Calculated properties

r²SCAN gives TaMo3 in Cmmm a near-Fermi-level density of states (DOS, window half-width ≈ 0.2 eV) of 0.441 states/eV per atom and an average vF of 7.295 10⁵ m/s.
LDA predicts that rhombohedral Fe3Co4 in No. 166 (+1.6% [11-20] uniaxial strain) has a near-Fermi-level density of states (DOS, window half-width ≈ 0.2 eV) of 1.599 states/eV per atom, a ΔE vs. the undeformed cell of 3.987 meV/atom and a uniaxial tensile stress (negative in compression) of 8.111 GPa.
LDA gives monoclinic SnTiMoTe6 in No. 8 (remark: doubtful) a near-Fermi-level density of states (DOS, window half-width ≈ 0.2 eV) of 0.467 states/eV per atom.
GGA-PBE gives Co3Al in P-6m2 a near-Fermi-level density of states (DOS, window half-width ≈ 0.2 eV) of 0.748 states/eV per atom, an average vF of 3.101 10⁵ m/s, a spin polarization near EF of -29.98 % and a maximum local spin moment of 1.661 μB.
r²SCAN gives monoclinic NiAgCu2 in No. 11 (-2% (010) biaxial strain) a near-Fermi-level density of states (DOS, window half-width ≈ 0.2 eV) of 0.444 states/eV per atom.
GGA-PBEsol predicts that orthorhombic TaTiSi4 in No. 38 (constrained to the ZrTiSi4 lattice) has a near-Fermi-level density of states (DOS, window half-width ≈ 0.2 eV) of 0.482 states/eV per atom.
rev-vdW-DF2 gives monoclinic PtPdTe4 in No. 10 a near-Fermi-level density of states (DOS, window half-width ≈ 0.2 eV) of 0.462 states/eV per atom.
vdW-DF-cx predicts that trigonal NbVC in No. 156 (+1.5% (11-20) biaxial strain) has a near-Fermi-level density of states (DOS, window half-width ≈ 0.2 eV) of 0.539 states/eV per atom, a ΔE vs. the undeformed cell of 7.733 meV/atom and an average in-plane normal stress (+ tensile, − compressive) of 6.690 GPa.
TPSS predicts that Ru3Pt in Immm has a near-Fermi-level density of states (DOS, window half-width ≈ 0.2 eV) of 1.407 states/eV per atom and an average vF of 3.305 10⁵ m/s.
GGA-PBEsol gives W2SiN in P4/mmm a near-Fermi-level density of states (DOS, window half-width ≈ 0.2 eV) of 0.750 states/eV per atom and an average vF of 4.385 10⁵ m/s.
LDA predicts that rhombohedral W4CoAg in No. 166 (constrained to the W4CoCu lattice) has a near-Fermi-level density of states (DOS, window half-width ≈ 0.2 eV) of 1.232 states/eV per atom and a maximum local spin moment of 0.000 μB.
GGA-PBEsol gives Ta4VN5 in P-6m2 a near-Fermi-level density of states (DOS, window half-width ≈ 0.2 eV) of 0.069 states/eV per atom.